Q: What does DFT (r2SCAN) give for a neutral missing Cu atom in CuGa$_{3}$As$_{2}$Te$_{2}$ [No. 115]?
A: The change of the net moment by a vacancy is 0.00 μB.